Computed values

Li7 Nb1 O6 [R3, #146] / r2SCAN / gravimetric capacity from lithium released in the initial oxidation step: 169 mAh/g / Li capacity of the first reduction step: 226 mAh/g